According to HISS, Be on Ga's site next to a vacancy of O in beta-Ga2O3 (C2/m) (on the Ga site with 6 O neighbours at a mean 2.00 Å and the O site with 3 Ga neighbours at a mean 1.87 Å, net spin 1 μB at charge 0 and 0 μB at charge -1, in a metastable form at charge 0) (remark: one charge is never the lowest (negative U); the host also self-traps holes; such values missed their lab check) has a full width at half maximum of the emission band at 0 K for hole capture at charge -1 of 0.55 eV.
At the r2SCAN meta-GGA level, an O atom (bonded to 1 Si at 1.64 Å and 2 W at 2.07 to 2.20 Å; 2.5 Å from the defect's centre; 1.6 Å into the amorphous SiO2 from the electrode's outer plane) at a W vacancy (in the electrode's outer plane) in a stack of sandwich of non-crystalline SiO$_2$ between tungsten (110) slabs enriched in oxygen by 1.8 atoms per nm² (remark: one small model of the interface; the stack has a lower, rebuilt form) shows a ground-state net Bader charge on the oxygen atom of -1.49 e and a number of screening electrons drawn onto the core-hole atom in states within roughly 1 eV of the Fermi energy of -0.04.
According to RPBE//r²SCAN+rVV10, the reaction 1/2 Cl2(g) → Cl(surface) on Cl/4H-SiC(11$\bar{2}$0) at 14.9 Cl per nm², starting from the bare surface (surface unit cell of 1.07 nm²) (remark: r2SCAN+rVV10 missed its lab check on metals; a rebuilt layer, which a real surface needn't reach) has an average reaction energy from zero to this coverage of -1.43 eV and an avg. reaction energy, initial coverage 11.2 nm⁻², final coverage as stated of -0.98 eV.
At the r2SCAN meta-GGA level, tetragonal silicon(IV) oxide (P4$_1$2$_1$2, tetragonal) (low-cristobalite structure, pulled along [100], all other stress components zero) shows a volumetric strain at a tensile strain of 38.8% of 14.9 %, a volumetric strain at a tensile strain of 39.4% of 15.2 %, a volumetric strain at a tensile strain of 40% of 15.6 %, a volumetric strain at a tensile strain of 40.6% of 16.2 %, a volumetric strain at a tensile strain of 41.2% of 16.6 % and a volumetric strain at a tensile strain of 42.5% of 18.0 %.
At the r²SCAN ΔSCF on r²SCAN+rVV10 geometries level, a Si atom (bonded to 3 H, and to O of the surface) of intact adsorbed SiH3Cl on hydroxylated monoclinic HfO$_2$ ($\bar{1}$11) facet with 2.3 terminal OH and 2.3 μ-OH groups per nm² (0.76 nm⁻² coverage) (remark: not checked against measurements; partly dissociated, with a bond stretched by over 18%; at best metastable, as a reacted form is lower) shows a shift in Si 2p3/2 binding energy from that of Si bonded to 3 H and Cl in SiH$_3$Cl vapor of -1.81 eV, a Si 2p3/2 initial-state shift with respect to Si bound to 3 H and Cl in the gas-phase SiH$_3$Cl molecule of -0.25 eV and a screening contribution to the Si 2p3/2 CLS relative to gas-phase SiH$_3$Cl (Si bonded to 3 H and Cl) of -1.56 eV.
At the r2SCAN meta-GGA level, an O atom (bonded to 1 In, 1 Ga and 2 Zn; 3.21 Å from the defect) at an O vacancy with one H 4.3 Å away (charge +1; as H on metal; the missing O was bonded to 3 Ga and 1 Zn; the metals nearest to the vacant site are Ga at 2.1 Å, Zn at 2.2 Å, Ga at 2.4 Å, Ga at 2.5 Å and Ga at 3.1 Å) in low-density a-InGaZnO$_4$ (ρ = 5.53 g/cm³) (remark: such values missed their lab check; a learned potential made the glass; the structure isn't a minimum in HSE06) shows a ¹⁷O quadrupolar coupling constant C_Q of 2.03 MHz and an EFG asymmetry parameter η of 0.34.
According to rev-vdW-DF2, MoO$_2$Br$_2$* → MoO$_2$Br* + Br* on Mo(321) already carrying 16.2 × 10¹⁴ B adatoms/cm² (1.11 nm² surface supercell) (remark: this method missed its lab check on clean surfaces' barriers; the search may have missed a lower arrangement of the layer; the clean surface's value is doubtful) has a transition-state energy relative to that on the clean surface, both referenced to the gas phase of 3.16 eV.
According to harmonic transition-state theory on RPBE//rev-vdW-DF2, the elementary step HCHO* → CH$_2$* + O* on the Rh(111) surface precovered by 2.5 Me-amd nm⁻² (1.57 nm² cell, Me-amd: N,N'-dimethylacetamidinate) has a log₁₀ of the forward rate constant k$_f$ (s⁻¹) at 200 °C of 1.0, a log₁₀ of the forward rate constant k$_f$ (s⁻¹) at 300 °C of 3.2, a log₁₀ of the forward rate constant k$_f$ (s⁻¹) at 400 °C of 4.7 and a log10 of the reverse rate coefficient in s⁻¹ per surface site at 300 °C, for unit coverages of the reacting species of 1.8.
At the HISS level, extra O atom at an interstitial site near the amorphous HfO$_2$/amorphous InGa$_3$Zn$_2$O$_8$ interface (0.1 Å into amorphous HfO$_2$ from interface 2, bonded to 1 In + 2 O at charge +2 and to 2 Ga + 1 In + 1 Zn at charge -2) (remark: one site in one model; the defect moves or rebonds away from this site; its depth differs with its charge; the same calculation in HSE06 missed its lab check) shows a defect effective U parameter centered on charge state +1 of 0.66 eV and a defect effective U parameter centered on charge state 0 of 1.90 eV.
According to HSE06//r²SCAN+rVV10, the reaction 1/2 H2(g) → H(surface) on initially adsorbate-free p(2×2) buckled-dimer Si$_{0.5}$Ge$_{0.5}$(100), bearing 8.2 adsorbed H atoms per nm² (surface unit cell of 1.23 nm²) (remark: r2SCAN+rVV10 missed its lab check on metals; a rebuilt layer, which a real surface needn't reach; one random arrangement of the alloy) has an average reaction energy from zero to this coverage of -0.68 eV and an avg. reaction energy, initial coverage 6.5 nm⁻², final coverage as stated of -0.02 eV.
According to r2SCAN meta-GGA, substitutional Te on the O site in bixbyite diindium trioxide (lowest formation energy configuration for each q) (remark: not checked against measurements) has a lowest principal elastic dipole moment at charge 0 (positive sign: defect expands the lattice) of 22.3 eV, a P$_2$ (q = 0), elastic dipole tensor eigenvalue with P$_1$ ≤ P$_2$ ≤ P$_3$ (positive for expansion) of 25.4 eV and a largest principal value of the elastic dipole tensor in charge state 0 (positive for lattice expansion) of 35.9 eV.
According to HSE06 on r²SCAN geometries, a Zn atom (bonded to 4 O; 3.72 Å from the defect) at an O vacancy holding one H (charge +1; as H on metal; the missing O was bonded to 2 In and 2 Zn; nearest metals Zn at 2.0 Å, In at 2.1 Å, In at 2.4 Å, Zn at 2.5 Å and Zn at 3.5 Å) in amorphous In-Ga-Zn-O (In:Ga:Zn = 2:1:3) (remark: such values missed their lab check; a learned potential made the glass) has a ⁶⁷Zn NQCC (C_Q) of 19.6 MHz.
At the rev-vdW-DF2 level, CH2CHCHC adsorbed on Ir(100) shows a Bader charge on the adsorbate (net) of -0.44 e, a work function change upon adsorption at one adsorbate per 1.19 nm² of -0.59 eV and a highest harmonic wavenumber of the adsorbate of 3021 1/cm.
At the harmonic transition-state theory on optB88-vdW//rev-vdW-DF2 level, the reaction Ru(cymene)(tmm)* → Ru(tmm)* + cymene* on Ru(0001) precovered with 7.5 NH per nm² (1.59 nm² cell, cymene: p-cymene, tmm: trimethylenemethane) (remark: the same calculation in rev-vdW-DF2 missed its lab check on clean surfaces' barriers; the layer has a lower arrangement that the search missed; the path may rise further; only an estimate, as no saddle converged; may be too fast, as any rise to the separated fragments isn't counted) shows a log₁₀ of the forward rate constant k$_f$ (s⁻¹) at 200 °C of 4.8, a log₁₀ of the forward rate constant k$_f$ (s⁻¹) at 300 °C of 6.1, a log₁₀ of the forward rate constant k$_f$ (s⁻¹) at 400 °C of 7.1 and a log10 of the reactive sticking probability at 300 °C, assuming no blocking by the layer of -1.9.
According to r²SCAN+rVV10, one H2 molecule in glassy GeSe$_2$ (transition-state structure in one cell's limiting constriction, whose centre lies 2.21 Å from the nearest atom of the undistorted network, shortest contact 2.72 Å from guest H to host Se) (remark: a learned potential made the glass) has a highest harmonic vibrational wavenumber of the guest in the rigid glass of 4320 1/cm, a 2nd highest harmonic vibrational wavenumber of the guest in the rigid glass of 540 1/cm, an ω$_{harm}$ of the guest (3rd highest mode, fixed host) of 390 1/cm, a 4th highest harmonic vibrational wavenumber of the guest in the rigid glass of 260 1/cm and a 5th highest harmonic vibrational wavenumber of the guest in the rigid glass of 120 1/cm.
At the rev-vdW-DF2 level, the dissociation of adsorbed Ni(PF$_3$) into adsorbed Ni and adsorbed PF$_3$ on the Al-terminated Ni$_2$Al$_3$(10$\bar{1}$1) surface (remark: the barrier may be too low, as DFT didn't follow the whole path; an earlier saddle may be higher) shows a Ni–P distance in the transition state, breaking bond of 2.98 angstrom, an absolute value of the transition-state imaginary frequency, frozen slab of 16 1/cm, a net Bader charge on the adsorbate in the activated complex of -2.45 e and a ΔZPE‡ (forward) of -0.05 eV.